{"compound": "As1 In2 P1 S4 Se4", "space_group": "C2, monoclinic", "method": "r²SCAN", "mean As–neighbor distance (4 nearest neighbors) [Å]": 2.253}
{"compound": "In3GaSb3As", "space_group": "Pm", "method": "PBEsol", "mean As–neighbor distance (4 nearest neighbors) [Å]": 2.639, "mean Sb–neighbor distance (4 nearest neighbors) [Å]": 2.779}
{"compound": "ordered Ga₀.₂₅Al₀.₇₅As₀.₂₅P₀.₂₅Sb₀.₅", "space_group": "Cm, monoclinic", "method": "HSE06", "mean As–neighbor distance (4 nearest neighbors) [Å]": 2.514, "mean P–neighbor distance (4 nearest neighbors) [Å]": 2.441}
{"compound": "ordered In₀.₇₅Al₀.₂₅P₀.₅Sb₀.₂₅As₀.₂₅", "space_group": "Cm, monoclinic", "method": "r²SCAN", "mean As–neighbor distance (4 nearest neighbors) [Å]": 2.608, "mean Sb–neighbor distance (4 nearest neighbors) [Å]": 2.718}
{"compound": "ordered CdSiSb₀.₅As₁.₅", "space_group": "C2, monoclinic", "method": "HSE06", "mean As–neighbor distance (4 nearest neighbors) [Å]": 2.520, "mean Sb–neighbor distance (4 nearest neighbors) [Å]": 2.670}
{"compound": "Al10 As3 Ga2 P5 Sb4", "space_group": "Cm, monoclinic", "method": "PBEsol", "mean As–neighbor distance (4 nearest neighbors) [Å]": 2.485, "mean P–neighbor distance (4 nearest neighbors) [Å]": 2.418}
{"compound": "ordered Ga₀.₄Al₀.₆P₀.₂Sb₀.₃As₀.₅", "space_group": "C2, monoclinic", "method": "HSE06", "mean As–neighbor distance (4 nearest neighbors) [Å]": 2.467, "mean Sb–neighbor distance (4 nearest neighbors) [Å]": 2.617}
{"compound": "ordered Ga₀.₂Al₀.₈P₀.₄Sb₀.₁As₀.₅", "space_group": "C2, monoclinic", "method": "HSE06", "mean As–neighbor distance (4 nearest neighbors) [Å]": 2.448, "mean Sb–neighbor distance (4 nearest neighbors) [Å]": 2.584}
{"compound": "Al4 As3 Cd1 Sb1 Se1", "space_group": "Pm, monoclinic", "method": "PBEsol", "mean As–neighbor distance (4 nearest neighbors) [Å]": 2.489, "mean Sb–neighbor distance (4 nearest neighbors) [Å]": 2.632}
{"compound": "ordered AlP₀.₆₂₅As₀.₃₇₅", "space_group": "Pm, monoclinic", "method": "HSE06", "mean As–neighbor distance (4 nearest neighbors) [Å]": 2.442}